Computed values

We ran DFT (r2SCAN) on an O vacancy with extra NH, near the a-SiO2/a-InGaZnO4 interface (d_int = 6.4 Å (in a-InGaZnO4, from interface #1)) (remark: one site in one model; the passivant doesn't stay bonded at the defect; this method missed its lab check) and found that its O–H separation at charge state +3 is 0.974 Å, its harmonic O-H stretch frequency at charge +3 is 3594 cm-1, its anharmonically corrected O-H stretching frequency, q = +3 is 3394 cm-1, its harmonic ν(O-D) at q = +3 is 2617 cm-1 and its anharmonic O–D stretching-mode wavenumber (q = +3) is 2510 cm-1.

When an O dangling bond (backed by one Hf) with added H near the interface of amorphous HfO2 on monolayer WSe2 (d_int = 1.3 Å (in a-HfO2, from interface #1)) is calculated with r2SCAN+rVV10 (remark: one site in one model; this method missed its lab check), the O–H separation at charge state 0 is 0.974 Å, the harmonic O-H stretch frequency at charge 0 is 3528 cm-1, the anharmonically corrected O-H stretching frequency, q = 0 is 3256 cm-1, the harmonic ν(O-D) at q = 0 is 2568 cm-1 and the anharmonic O–D stretching-mode wavenumber (q = 0) is 2426 cm-1.